{"compound": "gas-phase dissociative ionization e⁻ + Ru(NMe2) → Ru⁺ + NMe2 + 2 e⁻", "method": "ωB97M-V//ωB97X-D3(BJ)", "remark": "not checked against measurements; an atom's spin-orbit lowering may be too small", "thermochemical threshold at 0 K [eV]": 9.21}
{"compound": "the gas-phase dissociative ionization e⁻ + YCl2(NHMe) → YCl(NHMe) + Cl⁺ + 2 e⁻", "method": "B2GP-PLYP-D3(BJ)//ωB97X-D3(BJ)", "remark": "not checked against measurements", "thermochemical threshold at 0 K [eV]": 18.24}